- Rh self-diffusion in the plane of the Σ9 (114)[1-10] symmetric tilt GB of fcc Rh: GGA-PBEsol (remark: the same calculation in r2SCAN missed its lab check) migration barrier of the Rh vacancy (along [1-10]) 0.98 eV, migration barrier of the Rh vacancy (along [22-1]) 1.42 eV, migration barrier of the Rh self-interstitial (along [1-10]) 0.09 eV, migration barrier of the Rh self-interstitial (along [22-1]) 0.39 eV
- Rh self-diffusion along the coherent interface of Rh(111) with Ru(0001), surface cell ratio 1:1, misorientation 0°, Ru strain ε1 = -0.6%, ε2 = -0.6%: r²SCAN (remark: this method missed its lab check; an idealized interface) migration barrier of the Rh vacancy (along [-101]) 1.85 eV, migration barrier of the Rh vacancy (along [1-21]) 1.85 eV, migration barrier of the Rh self-interstitial (along [-101]) 0.17 eV, migration barrier of the Rh self-interstitial (along [1-21]) 0.17 eV